[r2SCAN] Ta4HfAs4 (#87), (120) slab: surface energy = 1.4 J/m2
[r2SCAN] Zn8Cu15TlGe8S32 (#81), (101) slab: surface energy = 0.4 J/m2
[r2SCAN] RuInO4 (#14), (10-1) slab: surface energy = 1.3 J/m2
[r2SCAN] Sn2ZnCdCu4S8 (#111), (001) slab (remark: may be polar): surface energy = 1.1 J/m2
[r2SCAN] Co2MnGe (Fm-3m), (331) surface: surface energy = 2.3 J/m2
[r2SCAN+rVV10] La4Bi3Te (R-3m), (01-18) surface: surface energy = 0.6 J/m2
[r2SCAN] SmGeO (R-3m), (0001) surface: surface energy = 1.0 J/m2
[r2SCAN] AgScGe (#189), (10-10) slab: surface energy = 1.5 J/m2
[r2SCAN] AgPd4 (#166), (01-18) slab: surface energy = 1.5 J/m2
[r2SCAN+rVV10] Ba2Ca2Bi3 (C2/m), (111) surface: surface energy = 0.5 J/m2
[r2SCAN] Rh5NbTi6 (#71), (100) slab: surface energy = 2.2 J/m2
[r2SCAN] ZrOsGe (P-62m), (10-11) surface: surface energy = 2.2 J/m2